Computed values

IrPtCuAl3 (space group Pmm2) by LAK (remark: doubtful: it includes the strain energy of another functional's geometry) -> formation energy per atom -0.2 eV atom⁻¹